r2SCAN gives the (211) surface of Y2FeIr5B2 [P4/mbm] a surface energy per unit area of 2.0 J/m^2.
r2SCAN gives Ag3BiAl4O12 [Im-3] a G of 134 GPa and a Young's modulus of 332 GPa.
r2SCAN+rVV10 predicts that ZnBeTe2 [P-4m2] has a G of 32 GPa and a Young's modulus of 81 GPa.
HSE06 gives CsKAgNbS4 [I-4] a computed band-gap energy of 2.1 eV.
r2SCAN gives Hf4SbN4Te [P2/m] a bulk modulus B of 149 GPa.
G0W0 with spin-orbit coupling predicts that As4Mg9Te5Zn2 [I-4m2] has a computed band-gap energy of 1.9 eV.
r2SCAN predicts that the (201) surface of Li4Sc3Zr7Ir8Cu3Sn6Sb4 [P2] (remark: may be polar) has a surface energy per unit area of 1.6 J/m^2.
HSE06 gives triplite-type Cd2FO4P a formation energy of -2.0 eV/atom.
r2SCAN gives Hf3P2SeSi3Zr3 [Cmcm] a mean atomic volume of 18 Å3/atom.
r2SCAN gives trirutile-type NiO6Ta2 a mass per unit volume of 8.45 g/cm3, a formation energy ΔEcp relative to the most competing phases of -32 meV/atom and an atomization energy per atom of 6.87 eV/atom.
r2SCAN predicts that NdRuSiF [P4/nmm] has a mass per unit volume of 7.10 g/cm3, a formation energy ΔEcp relative to the most competing phases of 71 meV/atom and a Fermi-level density of states of 0.35 per eV per atom.
r2SCAN predicts that the (111) surface of Ir6ZnGa4Al [P4mm] has a surface energy per unit area of 1.8 J/m^2.
r2SCAN predicts that spinel CuIn5S8 has a total magnetic moment per atom of 0.0 Bohr magnetons per atom.
the study of a defect (r2SCAN, against HSE06's band edges) predicts that an Ag_i center in CaFe2O4-type CaGa2O4 has an energy of formation of the defect with the Fermi energy at the gap centre, in the growth limit that favours it of 6.11 eV and a formation energy of interstitial Ag at mid-gap, referenced to elemental Ag of 6.11 eV.
r2SCAN predicts that Ag3H4I3Si4 [P-1] has a mass per unit volume of 3.71 g/cm3, a formation energy ΔEcp relative to the most competing phases of 26 meV/atom and an atomization energy per atom of 2.99 eV/atom.
HSE06 predicts that C7FSi7 [P-3m1] has a computed minimum vertical gap between the valence and conduction bands of 3.79 eV.